Simulation summary

Task: estimate the DFT (r2SCAN) result for the 96 O atoms in amorphous InGaZnO4 with a low mass density of 5.53 g cm⁻³ (defect-free, melt-quenched sample 1) (remark: not checked against measurements; a learned potential made the glass).
Answer: site-averaged O 1s binding energy shift ΔEB without final-state effects for the 3 atoms with a first coordination shell of 3 In and 1 Ga, relative to the overall O average 0.00 eV, site-averaged O 1s binding energy shift ΔEB without final-state effects for the 7 atoms with a first coordination shell of 3 In and 1 Zn, relative to the overall O average -0.04 eV, site-averaged O 1s binding energy shift ΔEB without final-state effects for the 10 atoms with a first coordination shell of 1 In and 2 Ga, relative to the overall O average 0.04 eV, avg. O 1s ΔBE vs. overall mean (initial state, 5 sites bonded to 1 In + 2 Ga + 1 Zn) 0.43 eV, avg. O 1s ΔBE vs. overall mean (initial state, 17 sites bonded to 1 In + 1 Ga + 1 Zn) -0.31 eV and avg. O 1s ΔBE vs. overall mean (initial state, 7 sites bonded to 1 In + 1 Ga + 2 Zn) 0.12 eV